Computed values

Compound	Symmetry	System	Theory	Remark	Result
GaCoNa<sub>2</sub>O<sub>4</sub>	C2/m, monoclinic	+1.6% [010] uniaxial strain	DFT-PBEsol	-	strain energy 2.156 meV/atom; uniaxial tensile stress (negative in compression) 4.388 GPa
Ti<sub>3</sub>SrBa<sub>2</sub>O<sub>9</sub>	Cmmm, orthorhombic	+2.4% strain along [100], no Poisson relaxation	DFT-PBE	-	strain energy 6.602 meV/atom; uniaxial tensile stress (negative in compression) 7.016 GPa
orthorhombic lanthanum lutetium oxide	-	+3% strain along [001], no Poisson relaxation	SCAN	-	strain energy 10.68 meV/atom; uniaxial tensile stress (negative in compression) 7.302 GPa
Pd<sub>2</sub>TiZrSi<sub>4</sub>	Pm, monoclinic	(100) in-plane biaxial strain of -2%	PET-OMAD-S (machine-learned potential)	-	strain energy 6.564 meV/atom; average in-plane stress (tensile positive) -3.513 GPa
BaTaO3	Pm-3m	-1.5% biaxial strain in the (111) plane	PET-OMAD-S (machine-learned potential)	-	strain energy 5.483 meV/atom; average in-plane stress (tensile positive) -4.293 GPa
HgCuSBr	Pmma, orthorhombic	(100) in-plane biaxial strain of +3%	DFT (LDA)	doubtful: it relaxed to a cell whose proportions differ from the given one's by over 8%	strain energy 6.336 meV/atom; average in-plane stress (tensile positive) 1.460 GPa
TiSi<sub>2</sub>O<sub>6</sub>	C2, monoclinic	-3.6% strain along [010], no Poisson relaxation	rigid-ion Morse (force field)	-	strain energy 3.821 meV/atom; uniaxial tensile stress (negative in compression) -2.394 GPa
CoNi4Si10	I4/mmm	+2% biaxial strain in the (001) plane	PET-OMat-S (machine-learned potential)	-	strain energy 4.801 meV/atom; average in-plane stress (tensile positive) 2.971 GPa
LuYO<sub>3</sub>	P3m1, trigonal	(0001) in-plane biaxial strain of +3.6%	DFT-PBE	-	strain energy 28.13 meV/atom; average in-plane stress (tensile positive) 9.080 GPa
B2CS	R3m	-1.2% biaxial strain in the (11-20) plane	DFT-PBEsol	-	strain energy 3.390 meV/atom; average in-plane stress (tensile positive) -5.053 GPa
niobium(IV) oxide	C2/m, monoclinic	(100)-plane biaxial strain: +2.4%, cell clamped out of plane	SevenNet-l3i5 (machine-learned potential)	-	strain energy 16.46 meV/atom; average in-plane stress (tensile positive) 7.287 GPa
cubic perovskite barium metatitanate	-	+3% strain along [111], no Poisson relaxation	DFT (LDA)	-	strain energy 12.48 meV/atom; uniaxial tensile stress (negative in compression) 10.44 GPa
Mo<sub>2</sub>W<sub>3</sub>	Fmmm, orthorhombic	(001) in-plane biaxial strain of +1%	PET-OMat-S (machine-learned potential)	-	strain energy 4.668 meV/atom; average in-plane stress (tensile positive) 4.532 GPa
zinc blende gallium(III) antimonide	F-43m, cubic	-3% [111] uniaxial strain	rev-vdW-DF2	-	strain energy 7.124 meV/atom; uniaxial tensile stress (negative in compression) -2.401 GPa
TiZrBa<sub>2</sub>O<sub>6</sub>	P4/mmm, tetragonal	(001) in-plane biaxial strain of +1.5%	PET-OMAD-S+D3(BJ) (machine-learned potential)	-	strain energy 6.519 meV/atom; average in-plane stress (tensile positive) 5.052 GPa
Co2PdNi4	R-3m	+2.4% biaxial strain in the (0001) plane, other dimensions held	PET-OMat-S (machine-learned potential)	-	strain energy 17.66 meV/atom; average in-plane stress (tensile positive) 9.634 GPa